Computed values

* Na2MgS2 (Ibam, no. 72): HSE06 hybrid DFT net moment 0.00 μB/atom
* CaScCF (I4_1/a, no. 88): r2SCAN meta-GGA net moment 0.00 μB/atom
* GaAlGeO5 (Pnnm, no. 58): r2SCAN meta-GGA net moment 0.00 μB/atom
* La2Be2GeSi (P63mc): DFT (PBEsol) net moment 0.00 μB/atom
* CoAuTe4 (P2/m, no. 10): r²SCAN+rVV10 (remark: the magnetic order is undecided) net moment 0.02 μB/atom
* FeVS3 (R3c): r2SCAN meta-GGA net moment 0.00 μB/atom
* V4CP2 (P-62m): r2SCAN meta-GGA net moment 0.00 μB/atom
* TbTiTaN4 (Cmc2_1, no. 36): r2SCAN meta-GGA (remark: 4f moments left out) net moment 0.00 μB/atom
* HoTi2Al (R-3m, no. 166): r2SCAN meta-GGA (remark: 4f moments left out) net moment 0.00 μB/atom
* AgNbSiS4 (Pmma, no. 51): r²SCAN+rVV10 net moment 0.00 μB/atom
* LiCaFeF6 (P-31c): HSE06 hybrid DFT net moment 0.00 μB/atom
* SrMg3In (R3m, no. 160): r2SCAN meta-GGA net moment 0.04 μB/atom
* Y2ZrGeSe6 (P-1, no. 2): r²SCAN+rVV10 net moment 0.00 μB/atom
* Cu3ZnO4 (Cm): r2SCAN meta-GGA net moment 0.03 μB/atom
* Ti3CrC (P21/m): r2SCAN meta-GGA net moment 0.00 μB/atom
* MnPd4Pt4 (I4/mmm, no. 139): r2SCAN meta-GGA net moment 0.72 μB/atom
* BeSiO3 (R-3, no. 148): r2SCAN meta-GGA net moment 0.00 μB/atom
* HfFe4Ge2 (P4_2/mnm, no. 136): r2SCAN meta-GGA net moment 1.37 μB/atom
* Rb12GaGe4NbS18 (Cm): r²SCAN+rVV10 net moment 0.00 μB/atom
* Co12Rh13H7 (R-3m): r2SCAN meta-GGA net moment 1.01 μB/atom
* YNiHfN3 (Fddd): r2SCAN meta-GGA net moment 0.00 μB/atom
* TiMn2Rh (Fm-3m, no. 225): r2SCAN meta-GGA net moment 1.47 μB/atom
* Pb3Yb2SnTe6 (P3m1, no. 156): r²SCAN+rVV10 net moment 0.00 μB/atom
* Zn3ZrO5 (Cmcm): r2SCAN meta-GGA net moment 0.00 μB/atom